Calculated properties

[r²SCAN0] K6Si2O7 [P21/c]: theoretical widest band gap in the vicinity of the Fermi level = 6.316 eV, theoretical HOMO-LUMO gap = 6.316 eV
[DFT (PBE)] ZnSiN2 [R3m], (11-20) surface, 9.3 Å film: surface energy σ = 0.9 J m⁻²
[PET-OMat-S (machine-learned potential)] TiRuTe [F-43m], (110) surface, 6.4 Å film: surface energy σ = 1.2 J m⁻²
[DFT-LDA] Ca₂ZnN₂ [I4/mmm, tetragonal], Caᵢ⁰ center, 25-atom cell, from the pure elements (remark: doubtful: it includes the strain energy of another functional's geometry): formation energy = 2.0 eV
[DFT-LDA] ScCu₂InO₄ [P3̄m1, trigonal]: isotropic shear modulus μ (Hill approximation) = 43.19 GPa, Young's modulus (Voigt–Reuss–Hill average) = 118.5 GPa, elastic stiffness constant C11 = 210.7 GPa, elastic stiffness constant C12 = 82.97 GPa
[r²SCAN+D3(BJ)] α-Ga2O3 [R-3c], (0001) surface, 4.5 Å film: theoretical lowest direct bandgap = 2.961 eV; vs measured: bulk Ga2O3 (α (corundum), R-3c): smallest direct gap 5.3 eV
[HSE06@PBE] MgHgZnTe₃(100) surface [Imm2, orthorhombic], 8.9 Å film: IP = 5.7 eV
[DFT-LDA] PbGeSe₂ [Pmc2₁, orthorhombic]: theoretical bandgap = 0.6 eV
[DFT (r2SCAN)] Hf₄N₃ [I4/mmm, tetragonal]: cell length a = 4.515 Å, lattice parameter c = 9.088 Å
[LAK] ScAl₂N₃ [Immm, orthorhombic], Hᵢ⁰ center, 30-atom cell, from the pure elements (remark: doubtful: it includes the strain energy of another functional's geometry): formation energy = 2.9 eV
[DFT-LDA] HfZr₂Ti₃NiAl₂ [Amm2, orthorhombic]: ΔE_f = -0.3 eV per atom
[DFT-LDA] ordered Mg₀.₂₅Cd₀.₂₅Zn₀.₅O [Pmm2, orthorhombic], Ga_Cd center, under -3% of biaxial strain in the (100) plane ({100} on the underlying tetragonal axes), 1 in 4: cell length a = 3.348 Å, unit-cell edge length b = 6.398 Å, lattice parameter c = 4.461 Å, mean dopant–neighbour distance over the 4 closest atoms = 1.861 Å, relative change in volume per atom = -0.727 %